## Ti2Bi (space group I4/mmm)
HSE06 results
volume: 20.0 Å³/atom